DFT results

bcc indium metal, (110) slab, 10.8 Å slab / GGA-PBE / surface energy γ 0.29 J/m2 [expt.: In (I4/mmm): mean surface energy = 0.63 J/m² (generally measured just below melting point)]